Simulation summary

Q: What does r2SCAN on HSE06 geometries give for Cl on C's site next to interstitial F in 4H-SiC in P63mc (4H polytype, charge -1, spin 1/2, on the hexagonal site of C, about C1 symmetry, nucleus: Si with 4 C at 1.85 to 1.88 Å, 2.65 Å from the atom with the most spin) (remark: the isotropic part lacks core polarization)?
A: The ²⁹Si isotropic hf coupling (Axx + Ayy + Azz)/3 is -39.9 MHz and the anisotropic HF interaction constant b for ²⁹Si (defined by A∥ = a + 2b) is -1.26 MHz.